DFT results

We ran optB88-vdW on CoCu₄Pt₂ (P1, #1) (remark: doubtful: it includes the strain energy of another functional's geometry) and found that its ΔE_mix vs. R3 Pt₃Cu₄ and R3 Co₃Cu₄ is -13.29 meV/atom.